{"compound": "Mg3Ag2Se4", "space_group": "P-43m", "method": "PBE+D3(BJ)", "calculated band gap [eV]": 0.95}
{"compound": "InTaO4", "space_group": "Cmmm", "system": "+2% biaxial strain parallel to (100)", "method": "PBE0@PBE", "calculated band gap [eV]": 4.98}